{"formula": "stannite-type Cu2CdGeTe4", "case": "F_i", "xc": "the study of a defect (r2SCAN+rVV10, against HSE06's band edges)", "E_f(defect) at E_F = (E_V + E_C)/2 for the most favorable chemical potentials [eV]": 1.02, "interstitial formation energy at mid-gap (elemental reference) [eV]": -2.33}
{"formula": "monoclinic Lu2O3", "case": "Na_i", "xc": "the study of a defect (r2SCAN, against HSE06's band edges)", "E_f(defect) at E_F = (E_V + E_C)/2 for the most favorable chemical potentials [eV]": 0.92, "formation energy of interstitial Na at mid-gap, referenced to elemental Na [eV]": 0.92}
{"formula": "ordered Ga0.75Al0.25P", "sg": "I-42m", "case": "Mg_i", "xc": "the study of a defect (r2SCAN, against HSE06's band edges)", "E_f(defect) at E_F = (E_V + E_C)/2 for the most favorable chemical potentials [eV]": 2.29, "interstitial formation energy at mid-gap (elemental reference) [eV]": 1.61}
{"formula": "chalcopyrite CdSnSb2", "case": "Al_i", "xc": "the study of a defect (r2SCAN+rVV10, against HSE06's band edges)", "E_f(defect) at E_F = (E_V + E_C)/2 for the most favorable chemical potentials [eV]": 1.89, "interstitial formation energy at mid-gap (elemental reference) [eV]": 1.47}
{"formula": "ZnGaAsS", "sg": "R3m", "case": "C on As's site", "xc": "the study of a defect (r2SCAN, against HSE06's band edges)", "E_f(defect) at E_F = (E_V + E_C)/2 for the most favorable chemical potentials [eV]": 1.20}
{"formula": "MgSiAsP", "sg": "I212121", "case": "Se_i", "xc": "the study of a defect (r2SCAN, against HSE06's band edges)", "E_f(defect) at E_F = (E_V + E_C)/2 for the most favorable chemical potentials [eV]": 3.23, "interstitial formation energy at mid-gap (elemental reference) [eV]": 1.63}
{"formula": "O1-NiO2", "sg": "P-3m1", "case": "Bi_Ni", "xc": "the study of a defect (r2SCAN+rVV10, against HSE06's band edges, with one trapped carrier's self-interaction removed)", "E_f(defect) at E_F = (E_V + E_C)/2 for the most favorable chemical potentials [eV]": 1.87}
{"formula": "B4C", "sg": "Cm", "case": "Fe on B's site", "xc": "the study of a defect (r2SCAN, against HSE06's band edges)", "E_f(defect) at E_F = (E_V + E_C)/2 for the most favorable chemical potentials [eV]": 2.58}
{"formula": "LaYO2(O2)", "sg": "Cm", "case": "Cd_Y", "xc": "the study of a defect (r2SCAN, against HSE06's band edges, with one trapped carrier's self-interaction removed)", "E_f(defect) at E_F = (E_V + E_C)/2 for the most favorable chemical potentials [eV]": -0.25}
{"formula": "Cd2Sn2SbAs3", "sg": "C2", "case": "interstitial Cl", "xc": "the study of a defect (r2SCAN+rVV10, against HSE06's band edges)", "E_f(defect) at E_F = (E_V + E_C)/2 for the most favorable chemical potentials [eV]": 1.95, "interstitial formation energy at mid-gap (elemental reference) [eV]": -0.09}
{"formula": "RbNa2Bi", "sg": "Pmmn", "case": "Ga_i", "xc": "the study of a defect (r2SCAN+rVV10, against HSE06's band edges)", "E_f(defect) at E_F = (E_V + E_C)/2 for the most favorable chemical potentials [eV]": 0.84, "interstitial formation energy at mid-gap (elemental reference) [eV]": 0.69}
{"formula": "HgCd2Te3", "sg": "Cc", "case": "Ag_i", "xc": "the study of a defect (r2SCAN+rVV10, against HSE06's band edges)", "E_f(defect) at E_F = (E_V + E_C)/2 for the most favorable chemical potentials [eV]": 0.52, "interstitial formation energy at mid-gap (elemental reference) [eV]": 0.52}
{"formula": "epsilon-VO(PO4)", "sg": "Cc", "case": "Sn on P's site", "xc": "the study of a defect (r2SCAN, against HSE06's band edges)", "E_f(defect) at E_F = (E_V + E_C)/2 for the most favorable chemical potentials [eV]": 3.55}
{"formula": "Ca3Ti2O7", "sg": "Cmc21", "case": "Mn on Ti's site", "xc": "the study of a defect (r2SCAN, against HSE06's band edges)", "E_f(defect) at E_F = (E_V + E_C)/2 for the most favorable chemical potentials [eV]": -0.18}
{"formula": "Ba3ScBi3", "sg": "Cmce", "case": "Ca on Sc's site", "xc": "the study of a defect (r2SCAN+rVV10, against HSE06's band edges, with one trapped carrier's self-interaction removed)", "E_f(defect) at E_F = (E_V + E_C)/2 for the most favorable chemical potentials [eV]": 0.68}
{"formula": "SrMg2O3", "sg": "Immm", "case": "Cd_i", "xc": "the study of a defect (r2SCAN, against HSE06's band edges)", "E_f(defect) at E_F = (E_V + E_C)/2 for the most favorable chemical potentials [eV]": 5.90, "interstitial formation energy at mid-gap (elemental reference) [eV]": 5.90}
{"formula": "Sn2GeSi", "sg": "I-42d", "case": "interstitial N", "xc": "the study of a defect (r2SCAN, against HSE06's band edges)", "E_f(defect) at E_F = (E_V + E_C)/2 for the most favorable chemical potentials [eV]": 3.68, "interstitial formation energy at mid-gap (elemental reference) [eV]": 1.43}
{"formula": "Mg2PN3", "sg": "Cmc21", "case": "Ag on Mg's site", "xc": "the study of a defect (r2SCAN, against HSE06's band edges, with one trapped carrier's self-interaction removed)", "E_f(defect) at E_F = (E_V + E_C)/2 for the most favorable chemical potentials [eV]": 1.89}